Calculated properties

compound, symmetry, system, method, remark, result
CoAg, P2/m, -, DFT-PBEsol, -, calculated energy band gap 0.00 eV
Fe5NiO8, R-3m, "+1.5% equibiaxial strain in (10-10), other strain components zero", DFT-PBE, not the ground state; doubtful, net spin moment 0.71 μB/atom
double perovskite La2LiO6Ru, -, "-2.25% equibiaxial strain in (010), other strain components zero", TPSS, -, effective mass of electrons 1.39 m₀
BiO6Sc2Ti, R32, under an applied pressure of 2 GPa, DFT-r2SCAN, -, calculated energy band gap 0.00 eV